Within r2SCAN, SrCa₅Mg₆ [Cmmm] is found to have an average volume per atom of 32.3 A^3/atom.
Within r2SCAN, La6RhIrPt2 [R3] is found to have a minimum La–Ir interatomic distance of 2.90 Å, a minimum La–Rh interatomic distance of 2.91 Å and a minimum La–Pt interatomic distance of 2.97 Å.